First-principles data

We ran r2SCAN on a (010)-oriented slab of PtSr2I (about 9 Å thick (on the ordered crystal's own axes)) and found that its DOS near E_F (about ±0.2 eV) is 0.440 states/eV per atom.
When the (11-20) surface of MnFe2Ni (space group P3m1) (7.3 Å film) is calculated with LDA, the DOS near E_F (about ±0.2 eV) is 1.082 states/eV per atom, the spin polarisation of the electronic states near the Fermi level is -61.79 % and the largest on-site spin moment is 4.185 Bohr magnetons.
When the (100) surface of Ni2CuAl (space group I4/mmm) (7.4 Å film) is calculated with HSE06, the DOS near E_F (about ±0.2 eV) is 0.314 states/eV per atom.
When the FeSc2Si2(010) surface (space group C2/m) (5.9 Å film) is calculated with r2SCAN, the DOS near E_F (about ±0.2 eV) is 0.664 states/eV per atom, the spin polarisation of the electronic states near the Fermi level is -16.05 % and the largest on-site spin moment is 2.630 Bohr magnetons.
We ran SCAN+rVV10 on a (110) film of Nb2RuTe4 (about 11 Å thick (on the ordered crystal's own axes)) and found that its DOS near E_F (about ±0.2 eV) is 0.429 states/eV per atom.
We ran PBEsol on a (100)-oriented slab of La3B2N4 (about 7 Å thick) and found that its DOS near E_F (about ±0.2 eV) is 0.353 states/eV per atom.
We ran r2SCAN on the PdPtCo3(11-20) surface (space group R3m) (5.3 Å film) and found that its DOS near E_F (about ±0.2 eV) is 0.786 states/eV per atom, its spin polarisation of the electronic states near the Fermi level is -56.64 % and its largest on-site spin moment is 2.191 Bohr magnetons.
When the (001) surface of Ta2Pt4Ni3 (space group C2/m) (7.5 Å film) is calculated with SG4, the DOS near E_F (about ±0.2 eV) is 0.988 states/eV per atom.
We ran LDA on the BiNi(100) surface (space group Cmcm) (7.4 Å film) and found that its DOS near E_F (about ±0.2 eV) is 0.801 states/eV per atom.
When the AlGa2Ni4Y(11-20) surface (space group R-3m) (6.0 Å film) is calculated with HSE06, the DOS near E_F (about ±0.2 eV) is 0.433 states/eV per atom.
We ran HSE06 on the (110) surface of La2AsSe (space group P4/mmm) (9.1 Å film) (remark: doubtful) and found that its DOS near E_F (about ±0.2 eV) is 0.266 states/eV per atom.
When V2NiSe4 (space group C2/m) is calculated with HSE06, the DOS near E_F (about ±0.2 eV) is 0.368 states/eV per atom.
We ran PBEsol on the RhZnYGe2(100) surface (space group I-4m2) (8.0 Å film) and found that its DOS near E_F (about ±0.2 eV) is 0.524 states/eV per atom.
We ran PBEsol on the PdIrHfSc(110) surface (space group F-43m) (11.5 Å film) and found that its DOS near E_F (about ±0.2 eV) is 0.609 states/eV per atom.
When the Cu2NiLa(11-20) surface (space group R3m) (6.2 Å film) is calculated with LDA, the DOS near E_F (about ±0.2 eV) is 0.572 states/eV per atom.
We ran r2SCAN+SOC on the (111) surface of La6In2N (space group Fm-3m) (5.8 Å film) and found that its DOS near E_F (about ±0.2 eV) is 1.325 states/eV per atom.